Calculated properties

alpha-lead(II) oxide (No. 129), -1.5% biaxial strain in the (001) plane, other dimensions held | PBE+D3(BJ) | mean NN distance: 2.323 angstrom | minimum first-shell coordination distance d_min of Pb: 2.323 angstrom | d_max from Pb to its first coordination shell: 2.323 angstrom
ordered FeSe0.25Te0.75 (No. 99) | PBE+D3(BJ) | ΔEf: -0.11 eV atom⁻¹
In3Te4 (No. 166), +2.4% biaxial strain in the (0001) plane, other dimensions held | LDA | density of states within about 0.2 eV of the Fermi energy: 0.250 states/eV per atom | strain-induced change in total energy: 11.78 meV/atom | mean in-plane stress σ∥ (positive = tensile): 2.500 GPa
InGa3Se2S2 (P3m1), -2.25% biaxial strain in the (0001) plane, other dimensions held | PBE0 | theoretical minimum direct band gap: 2.963 eV
Pb2HfSnO6 (No. 123), at 5 GPa | LDA | theoretical VBM–CBM gap: 2.48 eV
TiTaS4 (No. 164) | r2SCAN+rVV10 | cell volume per atom: 19.3 Å3/atom
Cu3AsSe4 (No. 121), +1.5% biaxial strain in the (100) plane, other dimensions held | PW91 | theoretical VBM–CBM gap: 0.00 eV; vs experimental value: unstrained Cu3AsSe4 (I-42m): band gap = 0.88 eV (298 K)
NbW3S8 (No. 6) | r2SCAN+D3(BJ) | cell volume per atom: 18.5 Å3/atom